Calculated properties

| crystal | space group | case | functional | remark | result |
|---|---|---|---|---|---|
| Sr₂TiPbO₆ | No. 14 | F_O (site 2 of 3), 1 in every 24 substituted | hybrid DFT (HSE06) | doubtful: it includes the strain energy of another functional's geometry | substitution energy -1.0 eV |
| HgGeS | No. 156 | (112̄0) surface, 10.7 Å thick film | MS1 | doubtful: it includes the strain energy of another functional's geometry | surface energy γ 0.1 J/m^2 |
| Au₂Zn₂Al | No. 13 | Si_Al, 1 in every 6 substituted | r2SCAN+SOC | doubtful: it includes the strain energy of another functional's geometry | substitution energy 1.1 eV |
| Ba₂Bi₂O₇ | No. 74 | - | HISS | - | calculated width of the largest electronic gap close to E_F 2.353 eV; calculated highest occupied to lowest unoccupied eigenvalue gap 2.353 eV |
| Hf₂WTiO₈ | No. 35 | - | HISS | doubtful | calculated band-gap energy 1.4 eV |
| Pt₂Cu | No. 2 | - | DFT (r2SCAN) | - | a 5.411 angstrom; cell parameter along the b axis 5.411 angstrom; lattice parameter c 6.688 angstrom |
| Hf2Pt9Bi | P4/mmm | - | DFT (r2SCAN) | - | a 4.043 angstrom; lattice parameter c 12.22 angstrom |
| ZnCdW₂Se₈ | No. 3 | - | hybrid DFT (HSE06) | doubtful: it includes the strain energy of another functional's geometry | mixing energy relative to ZnWSe₄ and CdWSe₄ in the Pnc2 structure 3.850 meV/atom |
| Mg5Pt6Al | Immm | Ni substituting for Pt (13-fold site), 1 in 12 | rev-vdW-DF2 | doubtful: it includes the strain energy of another functional's geometry | substitution energy 1.2 eV |
| LaYPS | R3m | (11-20) surface, 8.1 Å film | HSEsol+SOC | - | density of states within about 0.2 eV of the Fermi energy 0.383 states/eV per atom |
| In₂Se | - | (001) surface slab, around 9 angstroms thick, outermost indium swapped out for silver | HSE12s | doubtful | electron work function 4.7 eV |
| Ca₂MgNi₂ | No. 71 | - | DFT (PBEsol) | - | density of states within about 0.2 eV of the Fermi energy 0.489 states/eV per atom; arithmetic mean of the Voigt and Reuss shear moduli 27.24 GPa; Hill-averaged Young's modulus 69.65 GPa; VRH Poisson's ratio 0.278; polycrystalline longitudinal elastic wave velocity v_l 4.941 km s⁻¹; transverse sound velocity v_t of the polycrystalline aggregate 2.738 km s⁻¹ |
| NpIrSn | No. 189 | (101̄0) surface, 19.0 Å thick film | DFT (PBEsol) | - | mean nearest-neighbour distance 2.772 angstrom; film thickness t from the outermost nuclear positions 17.38 angstrom; shortest interatomic contact 2.664 angstrom |
| Tl₂ReCl₆ | No. 225 | (111) surface, 22.5 Å thick film | DFT (r2SCAN) | not the ground state | total magnetic moment per atom 0.3 μB per atom |
| GeSi₂N₄ | No. 11 | In_Si (site 1 of 2), 1 in every 8 substituted | DD-PBE0 | - | calculated width of the largest electronic gap close to E_F 3.743 eV; total spin moment per cell 1 Bohr magnetons; largest local magnetic moment (spin contribution) 0.254 Bohr magnetons |
| ordered Sr₄.₅Ca₀.₅Si₃ | No. 12 | neutral Siᵢ, supercell size: 32 atoms, reference: pure elements | MACE-MPA-0 (machine-learned potential) | - | formation enthalpy 0.5 eV |